Compound	Space group	Case	Functional	Remark	Result
In7As2Sb5	P1	-	HSE06	-	calculated width of the largest electronic gap close to EF 0.244 eV; calculated E_gap (HOMO-LUMO) 0.244 eV
Ti2PdN	R-3m	(11-20) surface, 5.9 Å film	r2SCAN	-	surface energy per unit area 2.16 J/m²
ReMo₂S₄Se₂	Cm, #8	-	optB88-vdW	doubtful: it includes the strain energy of another functional's geometry	heat of formation -0.74 eV per atom
FeNb₂	I4/mcm, #140	-	PBEsol	-	lowest q = 0 optical phonon frequency ν_opt (minus sign if imaginary) 113.3 cm⁻¹
In₇Y	Fm3̄m, #225	Cd_{In} defect (next to 10 In and 2 Y), 1-in-28 replacement	mBEEF	doubtful: it includes the strain energy of another functional's geometry	substitutional energy 0.11 eV
Al₂In₅As₄Sb₃	Cm, #8	neutral V_{Al} defect (next to 3 As and 1 Sb), 28-atom supercell, elemental reference states	HSE06	doubtful: it includes the strain energy of another functional's geometry	formation enthalpy 3.71 eV
NaSO₂(001)	P2/c, #13	film thickness 5.8 Å	HLE17	-	EA 3.25 eV
Cu3AlGa2Te6	P31m	-	PBEsol	-	incompressibility 54 GPa
wolframite-type FeVO4	P2/c	neutral Fe vacancy, 24-atom cell	r2SCAN+rVV10	not the ground state	net spin magnetisation per cell 12 Bohr magnetons; highest spin moment of any atom 3.913 Bohr magnetons
RhRuHf₂(110)	P4/mmm, #123	film thickness 4.5 Å	LDA	-	WF 4.31 eV
Mg₂SiO₄ (magnesium orthosilicate)	P3̄m1, #164	Pt_{Mg} defect (site 2 of 2), 1-in-12 replacement	r2SCAN	-	net spin magnetisation per cell 2 Bohr magnetons; highest spin moment of any atom 1.300 Bohr magnetons
Cu₂Mg₂Au₃	I4mm, #107	-	LDA	-	electronic density of states near the Fermi level (within about 0.4 eV) 0.312 states/eV per atom
Al₆CuNiPt₂	Cm, #8	-	r2SCAN	-	cell parameter a 12.34 Å; lattice parameter b 4.154 Å; c 7.231 Å
WZrBaN₄	P2₁/m, #11	-	PET-OMAD-S (machine-learned potential)	-	atomic volume 16.7 Å3/atom
LaHfRh2	P4/mmm	neutral La-on-Hf antisite, 32-atom cell	r2SCAN+D3(BJ)-ATM	-	electronic density of states near the Fermi level (within about 0.4 eV) 0.721 states/eV per atom
ilmenite-type cadmium metastannate	-	Cu_{Sn} defect, 1-in-8 replacement	PBEsol+SOC	-	net spin magnetisation per cell 1 Bohr magnetons; highest spin moment of any atom 0.412 Bohr magnetons; highest atom-resolved orbital moment mL in absolute value 0.034 Bohr magnetons